Relaxed structures from a DFT study of an Al vacancy near the interface of Al2O3 on Al0.25Ga0.75N(0001)

They can include metastable forms and reference structures, such as a clean host or a free molecule. Learned potentials proposed many of the starting structures, and made any amorphous part.

A periodic cell (Al70Ga56H4N75O79, charge +1), relaxed in HSE06:
284
Lattice="11.4785 0 0 -0.4415 11.47 0 -0.3357 -0.4538 23.5157" pbc="T T T"
N 3.493 0.893 0.011
N 5.579 3.2 0.01
N 0.793 10.094 0.045
N 8.718 2.401 0.15
N 2.53 4.014 0.088
N 10.947 4.798 0.111
N 7.842 5.501 0.068
N 0.342 1.681 0.169
N 4.711 6.294 0.201
N 6.921 8.594 0.186
N 3.952 9.331 0.232
N 6.547 0.154 0.275
N 1.734 7.09 0.282
N 10.039 7.847 0.324
N 9.115 10.921 0.323
Al 5.2 1.468 0.622
Ga 2.174 2.189 0.631
Ga 10.469 3.011 0.737
Ga 7.349 3.728 0.669
Ga 4.316 4.468 0.744
Ga 2.565 10.623 0.684
Ga 1.218 5.261 0.787
Ga 9.57 6.003 0.799
Ga 6.538 6.766 0.772
Al 3.487 7.578 0.836
Ga 0.35 8.357 0.842
Al 5.666 9.837 0.843
Ga 10.953 11.341 0.791
Al 8.285 0.719 0.867
Ga 8.665 9.094 0.89
N 5.447 1.477 2.549
N 1.938 2.362 2.581
N 2.476 10.411 2.626
N 10.495 2.978 2.7
N 7.399 3.74 2.68
N 4.308 4.493 2.717
N 6.518 6.799 2.734
N 3.399 7.553 2.732
N 5.659 9.889 2.742
N 10.938 11.372 2.747
N 8.252 0.68 2.753
N 1.227 5.321 2.75
N 9.607 6.014 2.759
N 0.375 8.304 2.791
N 8.719 9.089 2.812
Ga 8.718 2.48 3.349
Ga 5.644 3.246 3.332
Ga 4.755 6.284 3.35
Al 6.548 0.142 3.358
Ga 0.298 1.684 3.377
Ga 2.552 4.033 3.36
Ga 10.942 4.752 3.377
Ga 7.833 5.512 3.355
Al 1.674 7.057 3.373
Ga 10.054 7.798 3.381
Ga 6.956 8.569 3.405
Ga 3.907 9.333 3.371
Ga 0.743 10.103 3.425
Ga 9.158 10.879 3.393
N 6.52 0.17 5.244
N 0.297 1.719 5.32
N 8.772 2.474 5.31
N 5.639 3.217 5.278
N 2.537 3.98 5.3
N 10.921 4.705 5.339
N 7.806 5.544 5.309
N 4.79 6.307 5.309
N 1.659 7.038 5.273
N 10.025 7.835 5.333
N 3.838 9.379 5.306
N 9.17 10.836 5.346
N 6.981 8.562 5.356
N 0.81 10.121 5.353
N 3.392 0.891 5.588
Ga 8.292 0.679 5.935
Ga 5.226 1.444 5.923
Ga 7.416 3.74 5.924
Ga 4.314 4.506 5.907
Ga 9.597 6.024 5.927
Al 6.526 6.803 5.915
Ga 3.425 7.564 5.926
Ga 0.331 8.313 5.949
Al 8.728 9.082 5.938
Ga 5.63 9.861 5.934
Ga 11.379 -0.084 5.987
Ga 2.041 2.238 5.989
Al 10.487 2.963 5.955
Ga 1.209 5.262 5.958
Al 2.526 10.554 5.975
N 4.265 4.493 7.839
N 6.53 6.805 7.8
N 8.75 9.098 7.831
N -0.062 -0.051 7.934
N 8.281 0.704 7.888
N 5.163 1.446 7.868
N 10.492 2.904 7.861
N 7.433 3.7 7.871
N 1.247 5.228 7.928
N 9.614 6.01 7.865
N 3.43 7.618 7.872
N 0.342 8.313 7.891
N 5.582 9.874 7.871
N 2.558 10.589 7.858
N 2.042 2.237 7.951
Ga 4.758 6.297 8.427
Ga 6.961 8.614 8.45
Ga 6.503 0.187 8.521
Ga 3.389 0.92 8.521
Al 8.743 2.449 8.47
Ga 5.626 3.241 8.457
Al 2.568 3.979 8.501
Ga 10.902 4.718 8.515
Ga 7.838 5.523 8.476
Ga 1.675 7.053 8.52
Ga 10.052 7.79 8.516
Al 3.86 9.367 8.492
Ga 9.188 10.882 8.515
Al 0.315 1.69 8.568
Ga 0.793 10.087 8.563
N 8.774 2.47 10.348
N 4.768 6.278 10.341
N 5.602 3.271 10.384
N 2.651 3.983 10.403
N 7.809 5.537 10.421
N 6.937 8.697 10.379
N 3.854 9.411 10.379
N 6.459 0.206 10.473
N 3.364 0.892 10.484
N 0.298 1.681 10.508
N 10.874 4.699 10.481
N 1.692 7.029 10.487
N 10.059 7.759 10.458
N 0.845 10.042 10.516
N 9.212 10.883 10.456
Ga 7.404 3.717 10.928
Ga 1.231 5.202 10.904
Ga 5.12 1.514 11.038
Al 4.383 4.562 11
Ga 6.503 6.865 10.971
Ga 3.494 7.595 10.985
Ga 8.746 9.106 11.012
Al 5.595 9.906 11.001
Ga 8.28 0.689 11.069
Ga 2.081 2.231 11.079
Al 10.453 2.934 11.055
Al 2.551 10.6 11.12
Ga -0.064 -0.184 11.201
Ga 9.536 6.011 11.181
Ga 0.336 8.253 11.159
H 8.319 0.713 12.607
O 1.156 4.992 12.728
O 6.607 7.352 12.73
O 5.334 9.909 12.736
O 4.736 2.024 12.849
O 7.336 3.364 12.754
O 4.743 4.763 12.759
O 3.883 7.478 12.781
O 9.076 8.958 12.829
O 10.403 2.98 12.876
O 2.591 10.787 12.911
O 1.876 2.43 12.995
O 9.005 6.112 13.01
O -0.241 10.728 12.999
O 0.239 7.872 13.054
Al 5.693 3.382 13.634
Al 8.164 7.648 13.566
Al 0.509 3.566 13.676
Al 5.329 8.295 13.702
Al 8.755 2.849 13.759
Al 4 6.039 13.807
Al 0.84 6.372 13.796
Al 4.165 10.737 13.84
Al 3.325 2.161 13.99
Al 10.581 9.192 13.957
Al 1.143 11.151 14.197
O 8.7 1.278 14.628
O -0.363 5.353 14.601
O 2.416 6.168 14.655
O 5.553 0.401 14.816
O 4.157 3.527 14.848
Al 9.335 5.705 14.798
O 6.974 8.564 14.758
O 5.112 6.781 14.92
O 4.246 9.306 14.868
O 3.11 0.681 14.994
O 9.602 7.601 14.99
O 0.45 0.796 15.077
O 6.703 2.91 15.084
O 9.03 3.956 15.057
O 0.752 9.642 15.125
O 9.486 10.194 15.122
Al 10.176 0.446 15.268
Al 7.054 1.083 15.436
O 0.846 3.352 15.406
O 7.53 5.855 15.533
Al 8.014 9.544 15.843
Al 6.519 7.241 16.01
Al 7.507 4.14 16.183
Al -0.116 4.742 16.332
Al 4.524 0.752 16.352
Al 2.361 6.346 16.424
O 7.279 11.013 16.409
Al 0.553 1.933 16.561
Al 4.358 3.856 16.589
Al 4.034 9.027 16.555
O 2.521 8.096 16.739
O 10.318 1.286 16.787
O 9.752 5.692 16.824
Al 0.993 9.103 16.772
O 0.745 6.143 16.87
Al 9.65 7.473 16.907
O 6.156 1.335 17.035
O 7.994 8.175 16.983
O 3.82 2.262 17.132
O 5.934 4.418 17.227
O 5.316 7.951 17.224
O 3.269 5.106 17.295
O 10.812 8.774 17.302
O 3.956 10.659 17.297
O -0.202 3.416 17.56
O 8.493 3.706 17.67
Al 7.168 0.288 17.929
O 1.518 1.339 18.01
Al 9.611 2.387 17.955
O 1.57 9.806 18.359
Al 9.082 5.247 18.557
O 8.488 1.107 18.651
Al 3.25 2.233 18.8
O 9.73 7.119 18.867
Al 5.071 7.587 18.942
Al 5.89 4.553 19.043
Al 10.275 9.206 18.972
Al 1.515 -0.087 19.094
O 5.903 10.707 19.085
O 2.105 3.593 19.238
Al 2.929 5.226 19.235
O 8.684 10.021 19.223
Al 4.087 10.569 19.199
O -0.635 10.921 19.18
Al 0.271 3.363 19.338
O 4.651 5.925 19.298
O 3.745 8.733 19.273
O 1.683 6.566 19.354
O 3.399 0.526 19.474
O 10.552 2.062 19.484
O 4.782 3.202 19.525
O 10.637 4.843 19.51
Al 1.944 8.367 19.518
Al 9.844 0.391 19.561
O 7.528 5.125 19.572
Al -0.183 6.575 19.691
Al 7.106 9.606 19.722
O 6.494 8.015 19.809
O 0.119 8.434 19.956
O 1.58 -0.346 21.012
O 6.705 1.999 21.218
O 0.535 3.524 21.219
O 3.045 5.053 21.165
O 3.985 10.534 21.186
O 9.285 0.527 21.291
O 2.045 8.59 21.34
O 3.401 2.202 21.425
Al 5.222 2.867 21.386
O 5.791 4.685 21.415
Al 3.184 0.377 21.495
O 8.923 3.767 21.477
Al 7.585 5.048 21.5
O 10.816 6.291 21.459
O 7.225 9.676 21.496
O 8.014 6.841 21.607
O 4.826 7.556 21.596
O 10.013 9.194 21.619
Al 0.464 9.513 21.603
Al 2.236 3.566 21.709
Al 10.582 4.468 21.697
Al 6.623 7.99 21.747
Al 8.322 2.038 21.761
Al 4.469 5.815 21.843
Al 3.674 8.918 21.873
Al 9.623 7.458 22.009
Al 8.74 10.392 22.014
H -0.039 1.194 22.666
H 6.276 -0.358 22.769
H 1.369 6.664 22.778

A periodic cell (Al70Ga56H4N75O79, charge +1, net moment 4 μB), relaxed in HSE06:
284
Lattice="11.4785 0 0 -0.4415 11.47 0 -0.3357 -0.4538 23.5157" pbc="T T T"
N 3.494 0.893 0.013
N 5.58 3.2 0.008
N 0.793 10.093 0.043
N 8.718 2.401 0.149
N 2.53 4.015 0.087
N 10.948 4.798 0.11
N 7.843 5.501 0.067
N 0.342 1.681 0.168
N 4.712 6.294 0.2
N 6.922 8.593 0.185
N 3.954 9.329 0.229
N 6.549 0.152 0.272
N 1.734 7.091 0.281
N 10.04 7.847 0.323
N 9.117 10.92 0.322
Al 5.203 1.467 0.621
Ga 2.174 2.19 0.631
Ga 10.469 3.011 0.737
Ga 7.349 3.728 0.668
Ga 4.316 4.468 0.743
Ga 2.566 10.62 0.682
Ga 1.218 5.261 0.787
Ga 9.57 6.003 0.798
Ga 6.538 6.766 0.771
Al 3.488 7.577 0.835
Ga 0.35 8.357 0.842
Al 5.667 9.836 0.842
Ga 10.954 11.342 0.79
Al 8.286 0.718 0.866
Ga 8.666 9.094 0.89
N 5.455 1.477 2.545
N 1.931 2.369 2.58
N 2.476 10.4 2.62
N 10.493 2.979 2.699
N 7.399 3.741 2.679
N 4.307 4.491 2.716
N 6.518 6.799 2.733
N 3.4 7.551 2.731
N 5.66 9.889 2.741
N 10.94 11.373 2.746
N 8.255 0.679 2.752
N 1.226 5.324 2.75
N 9.607 6.015 2.758
N 0.375 8.305 2.79
N 8.72 9.089 2.812
Ga 8.718 2.481 3.349
Ga 5.644 3.246 3.331
Ga 4.756 6.282 3.349
Al 6.551 0.142 3.357
Ga 0.296 1.686 3.377
Ga 2.55 4.037 3.361
Ga 10.941 4.753 3.377
Ga 7.833 5.512 3.355
Al 1.674 7.057 3.373
Ga 10.054 7.799 3.381
Ga 6.956 8.569 3.404
Ga 3.908 9.33 3.37
Ga 0.744 10.104 3.424
Ga 9.16 10.879 3.393
N 6.52 0.171 5.243
N 0.297 1.719 5.321
N 8.772 2.475 5.309
N 5.638 3.218 5.278
N 2.537 3.981 5.3
N 10.921 4.706 5.339
N 7.806 5.545 5.309
N 4.79 6.307 5.308
N 1.659 7.039 5.273
N 10.026 7.835 5.333
N 3.838 9.38 5.306
N 9.171 10.837 5.346
N 6.981 8.562 5.356
N 0.811 10.123 5.353
N 3.39 0.893 5.595
Ga 8.292 0.679 5.935
Ga 5.226 1.444 5.924
Ga 7.416 3.74 5.924
Ga 4.314 4.506 5.907
Ga 9.597 6.025 5.927
Al 6.526 6.804 5.915
Ga 3.425 7.565 5.926
Ga 0.331 8.313 5.949
Al 8.729 9.082 5.938
Ga 5.63 9.862 5.934
Ga 11.379 -0.083 5.988
Ga 2.04 2.24 5.992
Al 10.486 2.964 5.955
Ga 1.209 5.263 5.959
Al 2.526 10.555 5.977
N 4.265 4.494 7.84
N 6.53 6.806 7.799
N 8.75 9.098 7.831
N -0.062 -0.05 7.934
N 8.281 0.704 7.888
N 5.164 1.446 7.87
N 10.491 2.905 7.861
N 7.432 3.7 7.871
N 1.247 5.229 7.928
N 9.614 6.01 7.865
N 3.43 7.619 7.872
N 0.342 8.313 7.891
N 5.582 9.875 7.871
N 2.558 10.589 7.86
N 2.041 2.239 7.954
Ga 4.758 6.298 8.427
Ga 6.961 8.614 8.45
Ga 6.503 0.187 8.521
Ga 3.389 0.921 8.522
Al 8.743 2.45 8.47
Ga 5.626 3.241 8.457
Al 2.567 3.98 8.502
Ga 10.902 4.719 8.516
Ga 7.838 5.524 8.476
Ga 1.675 7.054 8.52
Ga 10.052 7.79 8.516
Al 3.86 9.368 8.493
Ga 9.188 10.883 8.515
Al 0.315 1.69 8.569
Ga 0.793 10.087 8.564
N 8.774 2.471 10.348
N 4.768 6.278 10.341
N 5.602 3.271 10.384
N 2.651 3.984 10.404
N 7.809 5.537 10.421
N 6.938 8.698 10.379
N 3.854 9.411 10.38
N 6.46 0.206 10.474
N 3.364 0.893 10.485
N 0.298 1.682 10.509
N 10.874 4.699 10.481
N 1.692 7.03 10.487
N 10.06 7.759 10.458
N 0.845 10.043 10.517
N 9.212 10.883 10.456
Ga 7.404 3.717 10.928
Ga 1.231 5.202 10.904
Ga 5.12 1.514 11.038
Al 4.383 4.563 11
Ga 6.503 6.866 10.971
Ga 3.494 7.595 10.986
Ga 8.746 9.106 11.012
Al 5.595 9.906 11.001
Ga 8.281 0.69 11.07
Ga 2.081 2.232 11.079
Al 10.453 2.935 11.055
Al 2.551 10.6 11.12
Ga -0.064 -0.183 11.202
Ga 9.536 6.011 11.181
Ga 0.336 8.253 11.16
H 8.319 0.714 12.608
O 1.156 4.992 12.728
O 6.607 7.352 12.73
O 5.335 9.909 12.736
O 4.736 2.025 12.849
O 7.337 3.364 12.754
O 4.743 4.763 12.759
O 3.883 7.478 12.781
O 9.077 8.958 12.829
O 10.403 2.98 12.876
O 2.591 10.787 12.911
O 1.876 2.43 12.996
O 9.006 6.112 13.01
O -0.241 10.728 13
O 0.239 7.872 13.054
Al 5.693 3.382 13.634
Al 8.165 7.648 13.566
Al 0.509 3.566 13.676
Al 5.329 8.295 13.702
Al 8.755 2.849 13.76
Al 4.001 6.039 13.807
Al 0.84 6.372 13.796
Al 4.165 10.737 13.84
Al 3.325 2.162 13.99
Al 10.581 9.192 13.957
Al 1.144 11.151 14.197
O 8.7 1.278 14.628
O -0.363 5.353 14.601
O 2.416 6.168 14.655
O 5.553 0.401 14.816
O 4.157 3.527 14.848
Al 9.336 5.705 14.798
O 6.974 8.564 14.758
O 5.112 6.782 14.92
O 4.247 9.306 14.868
O 3.11 0.682 14.994
O 9.602 7.601 14.99
O 0.451 0.797 15.077
O 6.703 2.91 15.084
O 9.031 3.956 15.057
O 0.752 9.643 15.125
O 9.486 10.194 15.123
Al 10.176 0.446 15.268
Al 7.054 1.083 15.437
O 0.847 3.352 15.406
O 7.53 5.855 15.533
Al 8.014 9.544 15.844
Al 6.52 7.241 16.011
Al 7.508 4.14 16.183
Al -0.116 4.742 16.333
Al 4.524 0.752 16.352
Al 2.361 6.345 16.424
O 7.279 11.013 16.409
Al 0.554 1.933 16.561
Al 4.358 3.856 16.589
Al 4.035 9.027 16.555
O 2.522 8.096 16.739
O 10.318 1.286 16.788
O 9.752 5.692 16.825
Al 0.993 9.103 16.772
O 0.745 6.143 16.87
Al 9.65 7.473 16.907
O 6.157 1.335 17.035
O 7.994 8.175 16.983
O 3.82 2.262 17.132
O 5.935 4.418 17.227
O 5.317 7.951 17.224
O 3.269 5.105 17.294
O 10.812 8.774 17.302
O 3.956 10.659 17.297
O -0.201 3.416 17.56
O 8.493 3.706 17.67
Al 7.168 0.288 17.929
O 1.518 1.338 18.01
Al 9.611 2.387 17.955
O 1.57 9.806 18.359
Al 9.082 5.247 18.557
O 8.488 1.107 18.652
Al 3.25 2.233 18.8
O 9.73 7.119 18.867
Al 5.071 7.587 18.942
Al 5.89 4.553 19.043
Al 10.275 9.205 18.972
Al 1.515 -0.087 19.094
O 5.903 10.706 19.085
O 2.105 3.593 19.238
Al 2.929 5.225 19.235
O 8.684 10.021 19.222
Al 4.088 10.569 19.199
O -0.635 10.921 19.18
Al 0.272 3.362 19.338
O 4.651 5.925 19.297
O 3.745 8.733 19.273
O 1.683 6.565 19.354
O 3.399 0.526 19.474
O 10.552 2.062 19.484
O 4.782 3.202 19.525
O 10.638 4.843 19.509
Al 1.945 8.367 19.517
Al 9.844 0.391 19.561
O 7.528 5.124 19.571
Al -0.182 6.575 19.691
Al 7.107 9.606 19.721
O 6.495 8.015 19.808
O 0.119 8.434 19.955
O 1.581 -0.346 21.012
O 6.705 1.999 21.217
O 0.536 3.524 21.219
O 3.045 5.052 21.165
O 3.986 10.534 21.186
O 9.285 0.527 21.291
O 2.046 8.59 21.339
O 3.402 2.201 21.426
Al 5.223 2.866 21.387
O 5.792 4.685 21.414
Al 3.184 0.377 21.495
O 8.924 3.767 21.477
Al 7.586 5.047 21.5
O 10.817 6.291 21.459
O 7.226 9.675 21.495
O 8.015 6.841 21.606
O 4.827 7.555 21.595
O 10.013 9.193 21.617
Al 0.464 9.512 21.602
Al 2.237 3.566 21.709
Al 10.583 4.468 21.697
Al 6.624 7.989 21.747
Al 8.323 2.037 21.76
Al 4.47 5.814 21.842
Al 3.675 8.917 21.872
Al 9.624 7.458 22.008
Al 8.741 10.391 22.013
H -0.039 1.195 22.665
H 6.278 -0.36 22.767
H 1.369 6.665 22.777

A periodic cell (Al70Ga56H4N75O79, net moment 3 μB), relaxed in HSE06:
284
Lattice="11.4785 0 0 -0.4415 11.47 0 -0.3357 -0.4538 23.5157" pbc="T T T"
N 3.493 0.894 0.003
N 5.577 3.2 0.006
N 0.795 10.096 0.049
N 2.53 4.012 0.097
N 10.95 4.797 0.12
N 7.843 5.501 0.069
N 0.345 1.681 0.177
N 8.719 2.401 0.154
N 4.71 6.296 0.205
N 6.922 8.595 0.187
N 3.953 9.333 0.238
N 6.545 0.154 0.278
N 1.735 7.09 0.287
N 10.041 7.848 0.327
N 9.115 10.922 0.326
Al 5.193 1.467 0.643
Ga 2.179 2.184 0.663
Ga 7.347 3.726 0.683
Ga 2.568 10.633 0.712
Ga 10.472 3.007 0.753
Ga 4.316 4.468 0.757
Ga 1.223 5.26 0.805
Ga 9.571 6.004 0.81
Ga 6.538 6.767 0.781
Al 3.487 7.582 0.85
Ga 10.955 11.343 0.804
Al 8.281 0.718 0.878
Ga 0.354 8.361 0.856
Ga 8.666 9.095 0.899
Al 5.665 9.839 0.854
N 5.435 1.473 2.554
N 1.951 2.352 2.597
N 2.484 10.431 2.637
N 10.494 2.975 2.708
N 7.396 3.741 2.684
N 4.309 4.494 2.72
N 6.519 6.799 2.738
N 3.401 7.555 2.739
N 5.661 9.888 2.745
N 8.25 0.678 2.759
N 1.23 5.321 2.76
N 9.607 6.015 2.765
N 0.376 8.308 2.798
N 8.72 9.088 2.817
N 10.938 11.371 2.751
Ga 5.635 3.231 3.342
Al 6.531 0.15 3.366
Ga 0.317 1.683 3.386
Ga 8.717 2.479 3.356
Ga 2.555 4.017 3.372
Ga 10.945 4.749 3.384
Ga 7.831 5.509 3.362
Ga 4.753 6.284 3.358
Al 1.676 7.058 3.382
Ga 10.059 7.802 3.389
Ga 6.954 8.573 3.411
Ga 3.898 9.351 3.381
Ga 0.763 10.116 3.434
Ga 9.159 10.883 3.401
N 6.519 0.173 5.249
N 0.296 1.721 5.325
N 8.773 2.476 5.315
N 5.638 3.216 5.283
N 2.537 3.983 5.307
N 10.921 4.706 5.344
N 7.805 5.543 5.315
N 4.79 6.31 5.315
N 1.659 7.037 5.28
N 10.027 7.835 5.339
N 3.838 9.379 5.313
N 3.385 0.889 5.434
N 6.983 8.561 5.361
N 0.809 10.121 5.36
N 9.167 10.837 5.352
Ga 8.28 0.681 5.934
Ga 5.146 1.422 5.886
Ga 2.097 2.183 5.943
Ga 7.407 3.731 5.924
Ga 4.313 4.502 5.904
Ga 9.598 6.024 5.928
Al 6.525 6.804 5.916
Ga 3.424 7.577 5.926
Ga 0.339 8.322 5.949
Al 8.729 9.084 5.939
Ga 5.626 9.868 5.93
Al 2.543 10.631 5.935
Ga 11.383 -0.08 5.981
Al 10.494 2.959 5.954
Ga 1.215 5.255 5.958
N 4.266 4.494 7.841
N 6.53 6.805 7.803
N 8.75 9.098 7.834
N 2.557 10.584 7.848
N -0.062 -0.052 7.934
N 8.284 0.704 7.89
N 5.17 1.447 7.862
N 2.042 2.238 7.942
N 10.491 2.906 7.864
N 7.434 3.701 7.875
N 1.246 5.228 7.933
N 9.614 6.011 7.868
N 3.431 7.616 7.877
N 0.342 8.311 7.896
N 5.583 9.874 7.873
Ga 5.624 3.231 8.445
Ga 4.756 6.294 8.422
Ga 6.959 8.616 8.445
Ga 6.498 0.194 8.507
Ga 3.391 0.919 8.484
Al 8.744 2.449 8.465
Al 2.566 3.969 8.487
Ga 10.904 4.718 8.51
Ga 7.838 5.521 8.472
Ga 1.676 7.052 8.515
Ga 10.053 7.791 8.512
Al 3.853 9.373 8.48
Ga 0.805 10.091 8.548
Ga 9.191 10.886 8.508
Al 0.326 1.692 8.551
N 8.774 2.471 10.348
N 4.769 6.278 10.341
N 5.603 3.272 10.382
N 2.651 3.983 10.399
N 7.81 5.537 10.421
N 6.939 8.696 10.379
N 3.855 9.411 10.376
N 6.462 0.205 10.471
N 3.366 0.891 10.473
N 0.299 1.681 10.503
N 10.873 4.699 10.481
N 1.692 7.028 10.489
N 10.06 7.759 10.458
N 0.846 10.042 10.513
N 9.212 10.883 10.455
Ga 7.402 3.716 10.92
Ga 1.232 5.199 10.896
Ga 5.118 1.512 11.021
Al 10.455 2.932 11.046
Al 4.382 4.561 10.991
Ga 6.503 6.866 10.964
Ga 3.495 7.596 10.977
Ga 8.747 9.107 11.004
Al 5.594 9.907 10.991
Ga 8.28 0.689 11.062
Ga 2.086 2.227 11.059
Al 2.553 10.604 11.108
Ga -0.061 -0.183 11.188
Ga 9.537 6.01 11.174
Ga 0.338 8.255 11.15
H 8.323 0.722 12.601
O 1.151 4.987 12.727
O 6.606 7.347 12.729
O 5.338 9.905 12.732
O 4.741 2.02 12.846
O 7.338 3.369 12.754
O 4.738 4.76 12.757
O 3.882 7.478 12.778
O 9.075 8.961 12.826
O 10.407 2.976 12.873
O 2.594 10.79 12.908
O 1.88 2.423 12.989
O 9.006 6.114 13.009
O -0.24 10.729 12.996
O 0.237 7.874 13.053
Al 5.693 3.38 13.626
Al 8.164 7.649 13.559
Al 0.518 3.55 13.664
Al 5.327 8.292 13.695
Al 8.759 2.85 13.751
Al 3.998 6.039 13.801
Al 0.836 6.37 13.788
Al 4.169 10.734 13.831
Al 10.581 9.196 13.946
Al 3.33 2.157 13.981
Al 1.144 11.154 14.19
O 8.698 1.281 14.627
O -0.367 5.367 14.607
O 2.413 6.168 14.651
O 5.551 0.398 14.815
O 4.155 3.522 14.848
Al 9.333 5.707 14.795
O 6.972 8.562 14.755
O 5.109 6.779 14.918
O 4.248 9.306 14.865
O 3.107 0.686 14.996
O 9.593 7.603 14.992
O 0.448 0.8 15.069
O 6.698 2.91 15.085
O 9.028 3.957 15.052
O 0.754 9.649 15.125
O 9.486 10.195 15.118
Al 10.175 0.447 15.261
Al 7.052 1.083 15.433
O 0.841 3.353 15.399
O 7.527 5.853 15.536
Al 8.016 9.541 15.838
Al 6.516 7.24 16.007
Al 7.506 4.138 16.182
Al -0.118 4.743 16.329
Al 4.52 0.751 16.351
Al 2.36 6.343 16.42
O 7.28 11.009 16.404
Al 0.554 1.932 16.557
Al 4.359 3.854 16.588
Al 4.032 9.026 16.552
O 2.518 8.096 16.732
O 10.317 1.284 16.783
O 9.749 5.694 16.826
Al 0.992 9.106 16.771
O 0.748 6.134 16.879
Al 9.646 7.474 16.907
O 6.157 1.33 17.033
O 7.99 8.176 16.982
O 3.823 2.261 17.138
O 5.935 4.413 17.231
O 5.314 7.95 17.221
O 3.273 5.107 17.289
O 10.811 8.774 17.301
O 3.955 10.658 17.296
O -0.203 3.413 17.554
O 8.495 3.703 17.667
Al 7.17 0.283 17.925
O 1.513 1.331 18.002
Al 9.614 2.385 17.952
O 1.568 9.805 18.359
O 8.49 1.104 18.646
Al 9.082 5.246 18.556
Al 3.262 2.237 18.812
O 9.728 7.125 18.867
Al 5.069 7.587 18.941
Al 5.891 4.552 19.049
Al 10.274 9.202 18.975
Al 1.515 -0.087 19.094
O 5.903 10.704 19.083
O 2.104 3.594 19.224
Al 2.929 5.225 19.237
O 8.682 10.02 19.217
Al 4.085 10.568 19.203
O -0.636 10.92 19.18
Al 0.272 3.367 19.336
O 4.65 5.925 19.293
O 3.742 8.732 19.264
O 1.685 6.566 19.357
O 3.399 0.525 19.469
O 10.554 2.063 19.482
O 4.784 3.202 19.529
O 10.641 4.847 19.495
Al 1.944 8.368 19.522
Al 9.844 0.391 19.563
O 7.531 5.123 19.572
Al -0.184 6.575 19.692
Al 7.107 9.605 19.724
O 6.492 8.015 19.808
O 0.119 8.431 19.956
O 1.581 -0.346 21.01
O 6.711 2.01 21.214
O 0.539 3.533 21.216
O 3.047 5.048 21.166
O 3.982 10.531 21.182
O 9.283 0.527 21.29
O 2.047 8.591 21.341
O 3.398 2.203 21.417
Al 5.224 2.868 21.406
O 5.791 4.691 21.414
Al 3.181 0.377 21.511
O 8.93 3.769 21.479
Al 7.587 5.048 21.511
O 10.811 6.287 21.458
O 7.228 9.675 21.495
O 8.014 6.843 21.606
O 4.822 7.558 21.595
O 10.014 9.194 21.617
Al 0.467 9.516 21.616
Al 2.237 3.565 21.727
Al 10.587 4.467 21.718
Al 8.325 2.04 21.771
Al 6.622 7.991 21.755
Al 4.466 5.816 21.853
Al 3.671 8.921 21.888
Al 9.624 7.459 22.015
Al 8.741 10.393 22.022
H -0.028 1.195 22.675
H 6.27 -0.355 22.773
H 1.369 6.663 22.784
